Within r²SCAN+D3(BJ), Sc on the Ta site (Sc_Ta) in TaS2 (tantalum disulphide) [R-3m, rhombohedral] (doped with 8.33% scandium) is found to have an a of 3.393 Å, a c lattice constant of 18.09 Å, a mean distance between the dopant and its 6 nearest neighbours of 2.521 Å and a lattice volume change on a per-atom basis of 1.680 %. Within DFT-r2SCAN, Cd on the Cu site (Cd_Cu) in LaCuO3 [R-3c, rhombohedral] (doped with 25% cadmium) is found to have an a of 5.612 Å, a c lattice constant of 13.36 Å, a mean distance between the dopant and its 6 nearest neighbours of 2.143 Å and a lattice volume change on a per-atom basis of 6.067 %. Within DFT-r2SCAN, Sb substituting for S in Cd2HgSTe2 [I-4m2] (1 in 5) is found to have an a of 4.533 Å, a c lattice constant of 18.89 Å, a mean distance between the dopant and its 4 nearest neighbours of 2.815 Å and a lattice volume change on a per-atom basis of 1.911 %. Ge on the Zn site (Ge_Zn) (site 2 of 8) in ZnS (zinc monosulfide) [P3m1, trigonal] (doped with 4.17% germanium) was studied in DFT-HSE06, where its a equals 3.849 Å, its c lattice constant equals 25.26 Å, its mean distance between the dopant and its 4 nearest neighbours equals 2.580 Å and its lattice volume change on a per-atom basis equals 1.441 %. Na on the Ba site (Na_Ba) in cubic barium zirconium oxide [Pm-3m, cubic] (substitution level 1/8) was studied in DFT-r2SCAN, where its a equals 4.199 Å, its mean distance between the dopant and its 12 nearest neighbours equals 3.012 Å and its lattice volume change on a per-atom basis equals -0.435 %. Br on the Cl site (Br_Cl) in Fr2NaTlCl6 [Fm-3m, cubic] (doped with 4.17% bromine) was studied in DFT-HSE06, where its a equals 10.86 Å, its mean distance between the dopant and its 2 nearest neighbours equals 2.805 Å and its lattice volume change on a per-atom basis equals 0.781 %. Bi substituting for Si in Li4Pt3Si [R32] (1 in 4) was studied in DFT-r2SCAN, where its a equals 7.027 Å, its c lattice constant equals 16.52 Å, its mean distance between the dopant and its 10 nearest neighbours equals 2.769 Å and its lattice volume change on a per-atom basis equals 4.308 %. Within DFT-r2SCAN, Fe5Co2Ni [I4/mmm, tetragonal] is found to have an a of 5.690 Å and a c lattice constant of 5.694 Å. Within r²SCAN+rVV10, SnMoS2Se2 [P1] is found to have an a of 3.396 Å, a unit-cell parameter b of 6.474 Å and a c lattice constant of 12.62 Å. Ag on the Mo site (Ag_Mo) in Mo2C (molybdenum hemicarbide) [P-31m, trigonal] (substitution level 1/18) was studied in DFT-r2SCAN, where its a equals 5.220 Å, its c lattice constant equals 4.786 Å, its mean distance between the dopant and its 3 nearest neighbours equals 2.264 Å and its lattice volume change on a per-atom basis equals 0.910 %. Within DFT-r2SCAN, PbSnS2 [R-3m, rhombohedral] is found to have an a of 4.169 Å and a c lattice constant of 20.42 Å. Within DFT-r2SCAN, As substituting for Cu in CuMoO4-III [P-1] (1 in 4) (remark: not the ground state) is found to have an a of 4.714 Å, a unit-cell parameter b of 4.954 Å, a c lattice constant of 5.806 Å, a mean distance between the dopant and its 4 nearest neighbours of 1.996 Å and a lattice volume change on a per-atom basis of 1.418 %. Within HSE06+D3, HfZr2TiS8 [Pm] is found to have an a of 8.590 Å, a unit-cell parameter b of 3.588 Å, a c lattice constant of 8.636 Å, a volumetric mass density of 4.154 g/cm3, an average distance from each atom to its closest neighbor of 2.490 Å and a cell angle beta (conventional cell) of 92.21 deg. Within DFT-r2SCAN, TiMoPt2Al4 [Pmm2, orthorhombic] is found to have an a of 3.885 Å, a unit-cell parameter b of 3.986 Å, a c lattice constant of 7.919 Å, a volumetric mass density of 8.692 g/cm3, an average distance from each atom to its closest neighbor of 2.657 Å and a mean separation ⟨d⟩ between molybdenum and its 12 closest neighbors of 2.753 Å. Within DFT-r2SCAN, Rb2In2As2O [C2/m, monoclinic] is found to have an a of 13.07 Å, a unit-cell parameter b of 4.305 Å, a c lattice constant of 8.070 Å, a volumetric mass density of 4.834 g/cm3, an average distance from each atom to its closest neighbor of 2.544 Å and a cell angle beta (conventional cell) of 121.1 deg. Pt substituting for Pd (next to 6 Sn and 3 Y) in YPdSn [P31m] (1 in 9) was studied in DFT-r2SCAN, where its a equals 7.497 Å, its c lattice constant equals 4.016 Å, its mean distance between the dopant and its 9 nearest neighbours equals 2.873 Å and its lattice volume change on a per-atom basis equals -0.014 %. Mg6PtIn2 [P31m, trigonal] was studied in DFT-r2SCAN, where its a equals 8.025 Å and its c lattice constant equals 3.406 Å. Within DFT-PBEsol, Cr4SbSe8 [R-3m] is found to have an a of 7.146 Å and a c lattice constant of 19.78 Å. Mn on the Si site (Mn_Si) in orthorhombic silicon(IV) selenide (substitution level 1/12) was studied in r²SCAN+D3(BJ), where its a equals 5.843 Å, its unit-cell parameter b equals 9.766 Å, its c lattice constant equals 5.869 Å, its mean distance between the dopant and its 4 nearest neighbours equals 2.345 Å and its lattice volume change on a per-atom basis equals -0.455 %. Sn on the Ti site (Sn_Ti) (site 1 of 4) in Ti8CN4 [P-4m2, tetragonal] (substitution level 1/16) was studied in DFT-r2SCAN, where its a equals 4.226 Å, its c lattice constant equals 8.667 Å, its mean distance between the dopant and its 4 nearest neighbours equals 2.242 Å and its lattice volume change on a per-atom basis equals 1.880 %. Within DFT-r2SCAN, Re on the Mg site (Re_Mg) in alpha-dimagnesium tricarbide (doped with 12.5% rhenium) is found to have an a of 5.201 Å, a unit-cell parameter b of 6.507 Å, a c lattice constant of 3.638 Å, a mean distance between the dopant and its 5 nearest neighbours of 2.099 Å and a lattice volume change on a per-atom basis of -1.701 %. Mn2FeNi [I-4m2, tetragonal] was studied in DFT-PBEsol (remark: doubtful), where its a equals 3.499 Å, its c lattice constant equals 7.001 Å, its volumetric mass density equals 8.697 g/cm3, its average distance from each atom to its closest neighbor equals 2.474 Å and its shortest interatomic distance equals 2.474 Å. Within DFT-r2SCAN, Ta on the Y site (Ta_Y) (6-fold site) in Y2VO5 [C2/c, monoclinic] (substitution level 1/8) is found to have an a of 15.12 Å, a unit-cell parameter b of 6.722 Å, a c lattice constant of 10.14 Å, a mean distance between the dopant and its 6 nearest neighbours of 2.008 Å and a lattice volume change on a per-atom basis of -2.498 %. VTaO4 [P2/c, monoclinic] was studied in DFT-r2SCAN, where its a equals 4.634 Å, its unit-cell parameter b equals 5.586 Å and its c lattice constant equals 5.051 Å.